We ran GGA-PBEsol on Au2 Ba1 Mn1 (space group P4/mmm) (+1% biaxial strain in the (110) plane, other dimensions held) and found that its average DOS within approximately ±0.2 eV of the Fermi level is 0.679 states/eV per atom, its mean Fermi speed is 4.729 10⁵ m/s, its spin polarisation in the vicinity of the Fermi level is -42.22 %, its maximum local spin moment is 3.892 μB, its strain energy is 2.298 meV/atom and its mean in-plane stress σ_∥ (positive = tensile) is 1.700 GPa.
We ran GGA-PBE on Mn2 O6 Ti1 Zr1 (space group R3) and found that its net magnetic moment μ is 0.0 μB per atom.